Crystal	Space group	Case	Method	Remark	Isotropic ²⁵Mg hyperfine coupling a [MHz]	Axial ²⁵Mg hyperfine coupling b (A∥ = a + 2b) [MHz]
cubic MgO	Fm-3m, #225	nearest-neighbor Sc_Mg–F_O pair, charge +1, spin 1/2, about C2v symmetry, nucleus: Mg with 6 O at 2.10 to 2.13 Å, 2.97 Å from the atom with the most spin, mean of 2 alike	PBEsol on HSE06 geometries	the isotropic part lacks core polarization	-3.04	-0.15